Simulation summary

Ca9Sn3N2 (calcium tin nitride) [P-3m1, No. 164]; r2SCAN; magnetic moment per atom 0.07 Bohr magnetons per atom
Rb2GdYO4 (rubidium gadolinium yttrium oxide) [P-3m1, No. 164]; r2SCAN; magnetic moment per atom 0.00 Bohr magnetons per atom
EuGa2Sb2O7 [R32, No. 155]; r2SCAN; magnetic moment per atom 0.58 Bohr magnetons per atom
Mn-Cu-Sn compound MnCu6Sn [Amm2, No. 38]; r2SCAN; magnetic moment per atom 0.00 Bohr magnetons per atom
Ni(C2H8N2)(C2O4) [C2/m]; r2SCAN+rVV10; magnetic moment per atom 0.00 Bohr magnetons per atom
MnCrAsO6 [P42nm]; r2SCAN+U; magnetic moment per atom 0.00 Bohr magnetons per atom
Mn5B2As [I4/mcm, No. 140]; r2SCAN; magnetic moment per atom 1.39 Bohr magnetons per atom
Cs4AuF [Cmcm]; r2SCAN; magnetic moment per atom 0.10 Bohr magnetons per atom
Pd-Pt-Au compound PdPt4Au [P4/mmm, No. 123]; r2SCAN; magnetic moment per atom 0.19 Bohr magnetons per atom
Cr5Si3B [P63/mcm, No. 193]; r2SCAN; magnetic moment per atom 0.58 Bohr magnetons per atom
ordered TaSe1.5S0.5 [P-6m2, No. 187]; r2SCAN+rVV10; magnetic moment per atom 0.25 Bohr magnetons per atom
Rb2MnInBr6 (rubidium manganese indium bromide) [Fm-3m, No. 225]; r2SCAN+U+rVV10; magnetic moment per atom 0.00 Bohr magnetons per atom
CrRu2Zn2 [I4/mmm]; r2SCAN; magnetic moment per atom 0.20 Bohr magnetons per atom
BaAgAmSe3 (barium silver americium selenide) [Cmcm, No. 63]; r2SCAN+rVV10; magnetic moment per atom 1.00 Bohr magnetons per atom
FeZrCl6 (iron zirconium chloride) [C2/c, No. 15]; r2SCAN+U+rVV10; magnetic moment per atom 0.00 Bohr magnetons per atom
NaCu5O2(SeO3)2Cl3 [Pnma, No. 62]; r2SCAN+U; magnetic moment per atom 0.00 Bohr magnetons per atom